DFT results

1. RbFeTiO4 in P321: r2SCAN+U density 3.26 g/cm^3
2. NaFe11O16 in No. 10: r2SCAN+U density 4.94 g/cm^3, energy relative to the most stable decomposition products 13 meV/atom, N(E_F) 0.10 per eV per atom
3. BaMg2Sb2 in No. 164: r2SCANh theoretical smallest direct gap 2.40 eV, bandgap calculated with spin–orbit coupling (SOC) 1.38 eV, density 4.39 g/cm^3, energy relative to the most stable decomposition products -115 meV/atom [experiment: density 4.47 g/cm³ (Al2CaSi2 type, X-ray density)]
4. GeClF3 in R3m: r2SCAN density 2.52 g/cm^3, energy relative to the most stable decomposition products 16 meV/atom
5. MnFeO2(OH)2 in No. 9: r2SCAN+U energy relative to the most stable decomposition products 20 meV/atom
6. Eu2(OH)F3 in Pmn21: r2SCAN+U, with Eu²⁺ and U = 5 eV lowest-lying empty 4f level position calculated with r2SCAN + Hubbard U 13.9 eV, r2SCAN+U energy of the highest occupied 4f state 3.2 eV
7. Sr3Nb4O12 in No. 123: r2SCAN theoretical energy gap 0.00 eV
8. RbMn2Zn2As3 in Pmna: r2SCAN+rVV10 formation energy -0.48 eV/atom